DFT results

Au4In7Sn (P-43m), Pb substituting for In (site 1 of 3), 1 in 14 by PET-OMat-S (machine-learned potential) → substitution energy 0.44 eV
2H-MoS2, niobium on the molybdenum site, +1.5% (0001) epitaxial strain, dopant fraction 1/8 by vdW-DF2 (remark: doubtful: it relaxed to a cell whose proportions differ from the given one's by over 8%) → substitution energy -0.31 eV
SnSi2Ge3 (Cm), antimony on the germanium site (next to 2 Si and 2 Sn), +2.4% (001) epitaxial strain, dopant fraction 1/15 by LDA (remark: doubtful: it includes the strain energy of another functional's geometry) → substitution energy 0.43 eV
ordered AlP0.5As0.5 (Cm), tellurium on the arsenic site (site 2 of 2), 1 out of 12 by PET-MAD-S 1.6 (machine-learned potential) → substitution energy 0.29 eV
cubic SrTiO3, gallium on the titanium site, 1 out of 8 by LDA → substitution energy 5.80 eV
rocksalt SrTe (Fm-3m), antimony on the tellurium site, 1 out of 16 by PBE (remark: doubtful) → substitution energy 2.47 eV
BaTiO3 (Amm2), Na substituting for Ba, under +1% of biaxial strain in the (001) plane, 1 in 6 by PBE (remark: doubtful: it includes the strain energy of another functional's geometry) → substitution energy 4.20 eV
Al2H3P3O9 (P6_3/m), nitrogen on the oxygen site (2-fold site), 1 out of 18 by PBE+D3 (remark: doubtful: it includes the strain energy of another functional's geometry) → substitution energy 4.98 eV